Simulation summary

compound  theory  remark  energy difference E(surface bonds broken) − E(lowest intact form) [eV]
a 3-atom Ti cluster on monolayer MoS2  r²SCAN+rVV10  this method missed its lab check; reactions weren't searched for, so a lower one may exist  -2.74
Fe_2 cluster supported on a WSe<sub>2</sub> monolayer  r²SCAN+rVV10  this method missed its lab check; reactions weren't searched for, so a lower one may exist  -2.44
cluster of 5 Cu atoms on the 2×1-reconstructed Si(100) surface with one H adsorbed on each dimer atom  r²SCAN+rVV10  this method missed its lab check; reactions weren't searched for, so a lower one may exist  -0.70
Mo_2 adsorbed on NH-for-N substituted TiN(111) (the next N layer fully replaced by NH)  r²SCAN+rVV10  an idealized termination; this method missed its lab check; reactions weren't searched for, so a lower one may exist  -1.96
Rh_6 cluster supported on a MoTe<sub>2</sub> monolayer  r²SCAN+rVV10  this method missed its lab check; reactions weren't searched for, so a lower one may exist  -0.86
Ir_4 on bare wz-ZnO(10-10)  r²SCAN+rVV10  this method missed its lab check; reactions weren't searched for, so a lower one may exist  -0.77
cluster of 4 Al atoms on α-cristobalite SiO<sub>2</sub>(101) with 4.9 surface F per nm²  r²SCAN+rVV10  this method missed its lab check; reactions weren't searched for, so a lower one may exist  -1.29
a 6-atom Mo cluster on Pt(111)  r²SCAN+rVV10  this method missed its lab check; reactions weren't searched for, so a lower one may exist  -2.09
a 3-atom Ru cluster on bare β-Mo2N(001)  DFT-PBEsol  the same calculation in r2SCAN+rVV10 missed its lab check; reactions weren't searched for, so a lower one may exist  -1.22
a 6-atom Ni cluster on bare cubic TaN(100), distorted  DFT-PBEsol  a soft, vacancy-free slab, unlike the real crystal; the same calculation in r2SCAN+rVV10 missed its lab check; reactions weren't searched for, so a lower one may exist  -0.51
5-atom Mo cluster on bare Si0.5Ge0.5(100), with buckled dimers (p(2×2))  r²SCAN+rVV10  this method missed its lab check; reactions weren't searched for, so a lower one may exist  -1.36
Al_5 on bare Ge(100)-p(2×2) with tilted (buckled) dimers  r²SCAN+rVV10  this method missed its lab check; reactions weren't searched for, so a lower one may exist  -0.29
Co_5 cluster on a 1T-HfS<sub>2</sub> monolayer  r²SCAN+rVV10  this method missed its lab check; reactions weren't searched for, so a lower one may exist  -0.60
supported Rh_5 cluster on bare TiC(100)  r²SCAN+rVV10  this method missed its lab check; reactions weren't searched for, so a lower one may exist  -0.09
a 4-atom Ru cluster on monolayer 1T-SnS2  r²SCAN+rVV10  this method missed its lab check; reactions weren't searched for, so a lower one may exist  -2.01
Ir(111)-supported Ta4 cluster  r²SCAN+rVV10  this method missed its lab check; reactions weren't searched for, so a lower one may exist  -2.42
W_6/CoSi<sub>2</sub>(111) (bare, Si-Co-Si-terminated)  r²SCAN+rVV10  this method missed its lab check; reactions weren't searched for, so a lower one may exist  -0.71
a 2-atom Pt cluster on bare tetragonal W2N(001), of the β-Mo2N type  DFT-PBEsol  the surface is metastable, as it has a lower form; the same calculation in r2SCAN+rVV10 missed its lab check; reactions weren't searched for, so a lower one may exist  -1.39
a 3-atom Mo cluster on monolayer MoSe2  r²SCAN+rVV10  this method missed its lab check; reactions weren't searched for, so a lower one may exist  -3.50
Co(0001)-supported Mo4 cluster  RPBE  the same calculation in r2SCAN+rVV10 missed its lab check; reactions weren't searched for, so a lower one may exist  0.05
a 5-atom Mo cluster on bare NiAl(110)  r²SCAN+rVV10  this method missed its lab check; reactions weren't searched for, so a lower one may exist  0.13
a 3-atom Ta cluster on monolayer WS2  r²SCAN+rVV10  this method missed its lab check; reactions weren't searched for, so a lower one may exist  -3.99
a 3-atom Ni cluster on Al(111)  r²SCAN+rVV10  this method missed its lab check; reactions weren't searched for, so a lower one may exist  -1.18
a 3-atom Mo cluster on Ti(0001)  DFT-PBEsol  the slab's magnetism may be an artefact; the same calculation in r2SCAN+rVV10 missed its lab check; reactions weren't searched for, so a lower one may exist  -0.86